Simulation summary

[RPBE//r2SCAN+rVV10] bare Cu(111) facet, reaction AlMe2(OiPr) → AlMe(OiPr)* + Me* (dissociative adsorption), 0.88 nm² cell (remark: not checked against measurements): adsorption energy before reaction (negative if bound) = 0.36 eV, reaction energy (from the separated reactants to the product) = 0.60 eV